Simulation summary

When C12H8Hg2I4N6(100) surface (space group P-1) (terminated by I over H, CH, CH, C, N and Hg, from the bulk band edges) is calculated with HSE06 hybrid DFT, the CBM depth below vacuum is 4.77 eV.
When ordered Sr0.5Ca0.5F2(01-15) surface (space group R-3m) (terminated by F over Ca, from the bulk band edges) is calculated with HSE06 hybrid DFT, the CBM depth below vacuum is -0.26 eV.
We ran r2SCAN meta-GGA on 9R-BaRuO3(10-14) surface (space group R-3m) (terminated by half a layer of O over Ru, from the bulk band edges) and found that its CBM depth below vacuum is 4.11 eV.
We ran r2SCAN meta-GGA on ErSF(100) surface (space group P4/nmm) (terminated by ErSF over ErSF, from the bulk band edges) (remark: 4f levels left out) and found that its CBM depth below vacuum is 4.05 eV.
When Sr2Sn(OH)8(010) surface (space group P2_1/c) (terminated by H over O, from the bulk band edges) is calculated with HSE06 hybrid DFT, the CBM depth below vacuum is 1.06 eV.
When ordered Hf0.75Zr0.25O2(001) surface (space group I-42m) (terminated by 2 O over HfZr, from the bulk band edges) is calculated with HSE06 hybrid DFT, the CBM depth below vacuum is 2.84 eV.
We ran r2SCAN meta-GGA on 21R-SiC(10-11) surface (space group R3m) (terminated by C over Si, C, Si and C, from the bulk band edges) and found that its CBM depth below vacuum is 3.72 eV. Measurements on SiC (4H, P63mc) find an electron affinity of 3.2 eV.
When the (001) surface of ZnMoF5 (space group C2/c) (ending in half a plane of ZnF over F, from the bulk band edges) is calculated with HSE06 hybrid DFT, the CBM depth below vacuum is 4.37 eV.
When the (001) surface of CuCrHfS4 (space group Imma) (ending in Cu over Cr2S4, from the bulk band edges) is calculated with r2SCAN meta-GGA, the CBM depth below vacuum is 4.95 eV.
We ran r2SCAN meta-GGA on half-Heusler HfPdSn(100) surface (terminated by half a layer of Pd over HfSn, from the bulk band edges) and found that its CBM depth below vacuum is 3.81 eV.
When the (01-1) surface of RbNbO3 (space group P-1) (ending in half a plane of Rb over O, from the bulk band edges) is calculated with HSE06 hybrid DFT, the CBM depth below vacuum is 0.50 eV.
We ran HSE06 hybrid DFT on the (001) surface of NaLa2IrO6 (space group P21/c) (ending in 0.5 O (out of 2 O) over LaO, LaO, 2 O, NaIr, 2 O, LaO, LaO, 2 O and NaIr, from the bulk band edges) and found that its CBM depth below vacuum is 3.61 eV.
When cubic antiperovskite Ca3SnO(110) surface (terminated by half a layer of Ca over CaSnO, from the bulk band edges) is calculated with HSE06 hybrid DFT (remark: The ionisation energy lies outside the usual range, so it may be wrong), the CBM depth below vacuum is 1.46 eV.
We ran HSE06 hybrid DFT on Si2(CN2)N2(100) surface (space group Aea2) (terminated by N over Si, from the bulk band edges) and found that its CBM depth below vacuum is 1.91 eV.
We ran HSE06 hybrid DFT on filled skutterudite CeRu4P12(100) surface (terminated by CeP4 over 4 P, from the bulk band edges) and found that its CBM depth below vacuum is 4.50 eV.
We ran r2SCAN meta-GGA on the (011) surface of CuInSeS (space group I212121) (ending in Se over In, from the bulk band edges) and found that its CBM depth below vacuum is 4.90 eV.